First-principles data

tetragonal tricopper silicide (space group P4/mmm), keeping the Ru3Si lattice; r²SCAN; basal-plane ρλ: 7.971 10⁻¹⁶ Ω m²; product of resistivity and electron mean free path along the c direction: 10.55 10⁻¹⁶ Ω m²
tetragonal WNi2Cu (space group P4/mmm); r2SCAN+rVV10; basal-plane ρλ: 8.436 10⁻¹⁶ Ω m²; product of resistivity and electron mean free path along the c direction: 10.28 10⁻¹⁶ Ω m²
hexagonal HfGaAl (space group P-6m2); r²SCAN; basal-plane ρλ: 19.17 10⁻¹⁶ Ω m²; product of resistivity and electron mean free path along the c direction: 7.450 10⁻¹⁶ Ω m²
Cu (space group Fm-3m), +2% uniaxial strain along [001], other dimensions held; r2SCAN+D3(BJ)-ATM; basal-plane ρλ: 6.616 10⁻¹⁶ Ω m²; product of resistivity and electron mean free path along the c direction: 6.578 10⁻¹⁶ Ω m²; total energy per atom referenced to zero strain: 2.721 meV/atom; stress along the uniaxial loading direction (positive for tension): 3.848 GPa
SrCaRu2Ge2 (space group P4mm); PBEsol; basal-plane ρλ: 36.23 10⁻¹⁶ Ω m²; product of resistivity and electron mean free path along the c direction: 149.8 10⁻¹⁶ Ω m²; Hill-averaged Poisson ratio: 0.235; polycrystalline longitudinal sound velocity: 4.140 km s⁻¹; transverse wave speed c_T in a polycrystalline solid: 2.436 km s⁻¹; Debye temperature Θ_D from the average sound velocity: 289.2 K
rhombohedral MgSi2 (space group R-3m), keeping the MgGe2 lattice; PBEsol; basal-plane ρλ: 22.43 10⁻¹⁶ Ω m²; product of resistivity and electron mean free path along the c direction: 12.08 10⁻¹⁶ Ω m²
tetragonal MgHfZrPd (space group P4mm); r²SCAN; basal-plane ρλ: 12.85 10⁻¹⁶ Ω m²; product of resistivity and electron mean free path along the c direction: 18.56 10⁻¹⁶ Ω m²
tetragonal Y2PtNi (space group P4/mmm); PBEsol; basal-plane ρλ: 8.794 10⁻¹⁶ Ω m²; product of resistivity and electron mean free path along the c direction: 9.348 10⁻¹⁶ Ω m²; Hill-averaged Poisson ratio: 0.332; polycrystalline longitudinal sound velocity: 4.184 km s⁻¹; transverse wave speed c_T in a polycrystalline solid: 2.099 km s⁻¹; Debye temperature Θ_D from the average sound velocity: 259.9 K